We ran DFT-r2SCAN on WPt5 (P2/m) and found that its average DOS within approximately ±0.4 eV of the Fermi level is 0.832 states/eV per atom. We ran MS-B86bl on PdAg5 (Cmmm) (+1.6% isotropic strain within the (100) plane) and found that its average DOS within approximately ±0.2 eV of the Fermi level is 0.280 states/eV per atom. When TaVIr2 (I-4m2) is calculated with DFT-r2SCAN, the enthalpy of formation is -0.53 eV/atom. When Sn3Ge2Si7 (Cm) is calculated with DFT (LDA), the average DOS within approximately ±0.4 eV of the Fermi level is 0.112 states/eV per atom.